DFT results

Within LDA, Ti2Ta2Nb2C3 (C2/m) (+1.5% [100] uniaxial strain) is found to have a near-Fermi-level density of states (DOS, window half-width ≈ 0.2 eV) of 0.668 states/eV per atom.